First-principles data

formula & system & functional & remark & relative electronic energy of the singlet (triplet = 0) [eV] \\
\hline
gaseous Co(acac)(CO) & name: (acetylacetonato)(carbonyl)cobalt & r²SCAN-D4//ωB97X-D3(BJ) & the singlet is spin-contaminated, so the true gap is probably about twice this & 0.56 \\
gaseous Mo(acac)3⁺ & triplet, cation of: tris(acetylacetonato)molybdenum & PBE0-D3(BJ)//ωB97X-D3(BJ) & the singlet is spin-contaminated, so the true gap is probably about twice this & 0.31 \\